Be3SeS2 in P3m1, No. 156 | DFT (r2SCAN) | crystal density 3.07 g/cm³ | energy relative to competing phases 17 meV atom⁻¹ | cohesive energy per atom 4.42 eV/atom
Li6BeSi2 in P3m1 | DFT (PBE) | crystal density 1.48 g/cm³ | energy relative to competing phases 37 meV atom⁻¹ | cohesive energy per atom 2.70 eV/atom | DOS at EF 0.16 per eV per atom
Ag3SCl in R3, No. 146 | DFT (r2SCAN) | crystal density 6.01 g/cm³ | energy relative to competing phases 24 meV atom⁻¹ | cohesive energy per atom 2.89 eV/atom
BaBe2Se3 in Cmcm | DFT (r2SCAN) | crystal density 4.71 g/cm³ | energy relative to competing phases 40 meV atom⁻¹ | cohesive energy per atom 4.25 eV/atom
Lu3Au3Sb4 in I-43d | r²SCAN+rVV10 | crystal density 11.51 g/cm³ | energy relative to competing phases -17 meV atom⁻¹ | cohesive energy per atom 4.44 eV/atom
β-NaFeO2-type MgSiN2 | DFT (PBE) | crystal density 3.08 g/cm³ | energy relative to competing phases -208 meV atom⁻¹ | cohesive energy per atom 5.30 eV/atom [experiment: density 3140 kg/m³, or 3.14 g/cm³ (ceramic, 300 K)]
CuI in C2/m, No. 12 | vdW-DF-cx | crystal density 5.94 g/cm³ | energy relative to competing phases 80 meV atom⁻¹ [experiment: CuI (marshite, F-43m): density 5.63 g/cm³]
BaFe2O4 in C2, No. 5 | DFT (PBE) | crystal density 4.55 g/cm³ | energy relative to competing phases 6 meV atom⁻¹ | cohesive energy per atom 5.31 eV/atom [experiment: BaFe2O4 (hexagonal, P63/mmc): density 4.78 g/cm³ (298 K, X-ray)]
OsNCl4 in Cmc21 | DFT (r2SCAN) | crystal density 3.53 g/cm³ | energy relative to competing phases 206 meV atom⁻¹ | cohesive energy per atom 3.33 eV/atom
LiBC in P63/mmc | DFT (r2SCAN) | crystal density 2.17 g/cm³ | energy relative to competing phases -87 meV atom⁻¹ | cohesive energy per atom 5.58 eV/atom
CsAlTiO4 in C2/m, No. 12 | r²SCAN+rVV10 | crystal density 3.59 g/cm³ | energy relative to competing phases 11 meV atom⁻¹ | cohesive energy per atom 6.07 eV/atom
MnGeF6 in R-3, No. 148 | r²SCAN+rVV10 | crystal density 4.14 g/cm³ | energy relative to competing phases -116 meV atom⁻¹ | cohesive energy per atom 4.42 eV/atom
TiBeC in P-6m2 | DFT (r2SCAN) | crystal density 4.42 g/cm³ | energy relative to competing phases 6 meV atom⁻¹ | cohesive energy per atom 6.04 eV/atom | DOS at EF 0.07 per eV per atom
alpha-MoCl3 in C2/m | r²SCAN+D4 | crystal density 3.63 g/cm³ | energy relative to competing phases -84 meV atom⁻¹ [experiment: density 3.74 g/cm³ (α)]
CaFeSi in P4/nmm, No. 129 | r²SCAN+rVV10 | crystal density 3.61 g/cm³ | energy relative to competing phases 56 meV atom⁻¹ | cohesive energy per atom 4.35 eV/atom | DOS at EF 0.10 per eV per atom
CsThBrCl4 in Pnma, No. 62 | r²SCAN+rVV10 | crystal density 3.80 g/cm³ | energy relative to competing phases 40 meV atom⁻¹ | cohesive energy per atom 4.41 eV/atom